formula  case  functional  remark  result
free-standing ZrO2 slab (parent phase: monoclinic P21/c, orientation: (001), cation layers: 6)  exchange of one O for 2 F on both faces, 2 per face per 27 Å² cell  HSE06 on r²SCAN+rVV10 geometries  this method missed its lab check; the k-mesh can miss a band edge  ionization energy from the bulk VBM averaged over both surfaces 10.17 eV
antipolar Pbca HfO2 (211) slab in vacuum (3 cation layers)  indices based on a 10.0 × 5.2 × 5.0 Å unit cell, bare surfaces  one-shot HSE06 on r²SCAN+rVV10 orbitals and geometries  not checked against measurements; the k-mesh can miss a band edge  ionisation energy (mean of both faces) 7.76 eV; mean electron affinity of the two faces 2.30 eV; theoretical E_g (counting any surface states) 5.5 eV
free-standing Hf0.5Zr0.5O2 slab (parent phase: tetragonal P42/nmc, orientation: (112), cation layers: 8)  clean film at a biaxial strain of -1.5%, Hf planes alternating with Zr planes, indexed to a 3.6 × 3.6 × 5.2 Å bulk cell  r²SCAN+rVV10  not checked against measurements; the k-mesh can miss a band edge  ionization energy of the surface with the higher vacuum level 5.98 eV; ionization energy of the surface with the lower vacuum level 5.92 eV; electron affinity E_ea of the termination with the higher vacuum energy 2.60 eV; χ (surface with lower E_vac) 2.54 eV; theoretical E_g (counting any surface states) 3.4 eV